DFT results

At the DFT-r2SCAN level, Se incorporated on the O sublattice (Se_O) in CaWO4 (C2/c, monoclinic) (1 in 16) shows a lattice constant a of 7.696 Å, a unit-cell edge length b of 11.69 Å, a length of lattice vector c of 5.413 Å, an average nearest-neighbor distance at the doped site of 2.326 Å and a volumetric strain based on volume per atom of 8.027 %.
At the r2SCAN+D3(BJ) level, Se incorporated on the Te sublattice (Se_Te) (site 3 of 3) in SnPt3S5Te3 (P1, triclinic) (1 in 6) shows a density of states within about 0.4 eV of the Fermi energy of 0.167 states/eV per atom.
According to r2SCAN+rVV10, Au incorporated on the Cu sublattice (Au_Cu) (next to 4 Ag and 8 Al) in AgCu3Al12 (Fmmm, orthorhombic) (1 in 6) has an energy of substitution of -0.3 eV.
At the r2SCAN+SOC level, Sb incorporated on the Ir sublattice (Sb_Ir) in A15 V3Ir (1 in 8) shows an energy of substitution of 1.9 eV.